Computed values

compound	symmetry	system	method	on-site force constant of V (softest direction) [eV/Å²]	on-site force constant of V (intermediate direction) [eV/Å²]	on-site force constant of V (stiffest direction) [eV/Å²]
wurtzite aluminum nitride	P63mc	vanadium incorporated on the Al sublattice, charge q = 0, 2S = 2	PBEsol	12.6	21.0	21.0